First-principles data

At the PBE0 level, KHSe (P2₁/m, #11) (remark: doubtful: it relaxed to a cell whose proportions differ from the given one's by over 8%) shows a volume of 26.4 A^3/atom.

According to r²SCAN, RhLiZnGa (Pm, #6) (uniaxial [001] strain of +2.25%) has a volume of 13.9 A^3/atom.

According to PBEsol+DMFT, NbMoPtNi (Pmmm, #47) has a largest screened d-shell local moment in the paramagnetic phase of 0.186 μB, a largest instantaneous d-shell magnetic moment of 1.774 μB and a m*/m_band of 1.227.

According to r²SCAN, Pt₅Sn₂ (P4/mmm, #123) (uniaxial [110] strain of +1%) has a calculated electronic band gap of 0.00 eV.

At the r²SCAN level, high-temperature tetragonal La₂NiO₄ (+2% (001) biaxial strain, out-of-plane dimension fixed) shows a maximum local spin moment of 1.673 μB, a strain energy of 10.07 meV/atom and a mean in-plane normal stress in the tension-positive convention of 6.224 GPa. Experiment gives unstrained La2NiO4 (phase not stated) an ordered moment of 1.68 μB (for Ni, neutron diffraction).

At the PBEsol level, W₂Mo₂CrN₅ (P3m1, #156) (uniaxial [0001] strain of +0.75%) shows a volume of 9.6 A^3/atom.

At the HSE06+D3(BJ) level, VPtSe₃Te (Cm, #8) (+3% (100) biaxial strain, out-of-plane dimension fixed) shows a net magnetization of 0.17 μ_B/atom.

At the r²SCAN level, Bi₂Te₃ (R-3c, #167) shows a formation energy from the elements of -0.17 eV/atom. Measurements on Bi2Te3 (hexagonal, R-3m) find a formation enthalpy of -78.7 kJ/mol, or -0.163 eV/atom (298 K).